SOGGA predicts that Pt2GeSn (space group Fdd2) has a DOS within ~0.4 eV of EF of 0.387 states/eV per atom.
AM05 predicts that W2O5 (space group C2/c) (-3% biaxial strain in the (001) plane, other dimensions held) has a DOS within ~0.4 eV of EF of 0.307 states/eV per atom, a strain energy of 28.57 meV/atom and an avg. in-plane stress (+ = tension) of -13.46 GPa.